{"formula": "Pd3Pt4TiSi8", "sg": "Pm", "case": "Va_{Si}[0] defect (site 7 of 8), supercell of 32 atoms", "xc": "HSE06 hybrid DFT", "density of states within about 0.4 eV of the Fermi level [states/eV per atom]": 0.273}
{"formula": "GaAl5P3As3", "sg": "Pm", "case": "neutral As vacancy (site 1 of 3), 24-atom cell, from the pure elements", "xc": "PBEsol+D3(BJ)", "remark": "doubtful: it includes the strain energy of another functional's geometry", "formation energy [eV]": 3.88}
{"formula": "Sc6AsSe5", "sg": "C2/m", "xc": "DFT (PBEsol)", "volume [Å³/atom]": 19.8}
{"formula": "SrIrGaO6", "sg": "P312", "case": "(11-20) surface, 7.7 Å film", "xc": "DFT-LDA", "density of states within about 0.2 eV of the Fermi level [states/eV per atom]": 0.460}
{"formula": "AuRb4Br3", "sg": "Cmmm", "case": "Rb_{i}[0] defect, supercell of 32 atoms", "xc": "PBEsol+D3(BJ)", "remark": "doubtful: the moment doesn't fit the electron count, so bands are partly filled on this k-mesh", "net spin moment of the cell [μB]": 0.897, "largest spin moment on one atom [μB]": 0.132}
{"formula": "(11-20)-oriented Ta2ZrSiC4 surface", "sg": "P3m1", "case": "slab thickness = 6.7 Å", "xc": "HSE06 hybrid DFT", "remark": "doubtful: this k-mesh is coarse for a metal", "electron affinity [eV]": 3.31}
{"formula": "ordered Cd0.2Hg0.2Zn0.6Te", "sg": "Cm", "case": "Va_{Te}[0] defect (site 2 of 5), pure-element reservoirs, 30-atom supercell", "xc": "HSE06 hybrid DFT", "remark": "doubtful: the cell, or its vacuum, may be too small for this result", "formation energy [eV]": 2.05}
{"formula": "Fe2YO6", "sg": "P-31m", "xc": "r2SCAN meta-GGA", "largest spin moment on one atom [μB]": 2.057}
{"formula": "orthorhombic Cu2GeSe3", "sg": "Imm2", "case": "Br substituting for Se (next to 2 Cu and 2 Ge), 1 in 15", "xc": "r2SCAN meta-GGA", "substitution energy [eV]": 0.55}
{"formula": "Cu2Pd5Sb", "sg": "Fmmm", "case": "Pb_{Sb} defect, 1-in-4 replacement", "xc": "r2SCAN meta-GGA", "substitution energy [eV]": 0.76}
{"formula": "CaAuZn3", "case": "(100) film, about 8 Å thick, with Pt for the outermost Au", "xc": "r2SCAN meta-GGA", "work function [eV]": 3.21}
{"formula": "AuAsTe", "sg": "Pnma", "case": "As_{i}[0] defect, supercell of 24 atoms", "xc": "HSE06 hybrid DFT", "density of states within about 0.4 eV of the Fermi level [states/eV per atom]": 0.234}
{"formula": "ordered Hg0.6Zn0.4Se0.2Te0.8", "sg": "Imm2", "case": "Va_{Zn}[0] defect (next to 4 Te), pure-element reservoirs, 30-atom supercell", "xc": "r²SCAN+D3(BJ)", "formation energy [eV]": 2.28}
{"formula": "Sr2Mg6Sn3", "sg": "P-62m", "case": "(10-10) surface, 7.5 Å film", "xc": "r²SCAN+rVV10", "remark": "doubtful", "density of states within about 0.2 eV of the Fermi level [states/eV per atom]": 0.314}
{"formula": "(11-20)-oriented ordered Sc2In0.5Ga0.5N surface", "sg": "P-6m2", "case": "slab thickness = 6.4 Å", "xc": "r²SCAN+SOC", "work function [eV]": 2.98}
{"formula": "ordered GaTe0.25S0.75", "sg": "Cm", "case": "Se_{S} defect (site 1 of 3), 1-in-12 replacement", "xc": "r²SCAN+D4", "substitution energy [eV]": 0.20}